Computed values

r²SCAN predicts that orthorhombic OsBa2RbO5 (space group Immm, No. 71) has a shortest Os–O bond length of 1.97 Å, a shortest Ba–O bond length of 2.65 Å and a shortest Rb–O bond length of 3.09 Å.
r²SCAN gives CaZnAs2 (space group P4/nmm) a shortest Zn–As bond length of 2.55 Å, a NN As–As separation of 2.80 Å and a shortest Ca–As bond length of 3.06 Å.
r²SCAN predicts that Sc2IrIn (space group P4/mmm) has a shortest Sc–Ir bond length of 2.78 Å and a NN In–In separation of 3.14 Å.
r²SCAN predicts that Pd2ZrSb (space group P63/mmc) has a shortest Pd–Sb bond length of 2.70 Å and a shortest Pd–Zr bond length of 2.91 Å.
r2SCAN+rVV10 gives AcH2I3 (space group C2/m) a NN H–H separation of 0.75 Å and a shortest Ac–I bond length of 3.28 Å.
r2SCAN+rVV10 predicts that orthorhombic Bi2LuLiCs2 (space group Ibam, No. 72) has a shortest Lu–Bi bond length of 3.02 Å, a shortest Li–Bi bond length of 3.08 Å and a shortest Cs–Bi bond length of 3.85 Å.
r²SCAN predicts that rhombohedral Be2CeNaH8 (space group R-3, No. 148) has a shortest Be–H bond length of 1.41 Å, a shortest Ce–H bond length of 2.35 Å and a shortest Na–H bond length of 2.35 Å.
r²SCAN predicts that monoclinic AlCo4Y4 (space group C2/m, No. 12) has a NN Co–Co separation of 2.24 Å, a shortest Co–Al bond length of 2.52 Å and a shortest Y–Co bond length of 2.86 Å.
r²SCAN gives La2RhAgAu (space group P21/m) a shortest Rh–Ag bond length of 2.78 Å, a shortest La–Rh bond length of 2.84 Å and a shortest Ag–Au bond length of 2.94 Å.
r2SCAN+U gives cubic PuYK2O6 (space group Fm-3m, No. 225) a shortest Pu–O bond length of 2.00 Å, a shortest Y–O bond length of 2.24 Å and a shortest K–O bond length of 3.00 Å.
r2SCAN+rVV10 predicts that monoclinic LaTl3Sb2Se6 (space group C2/m, No. 12) has a shortest Sb–Se bond length of 2.87 Å, a shortest La–Se bond length of 2.99 Å and a shortest Tl–Se bond length of 3.22 Å.
r²SCAN gives InGa2Al (space group Pmmm) a shortest Ga–Al bond length of 2.80 Å and a NN In–In separation of 2.92 Å.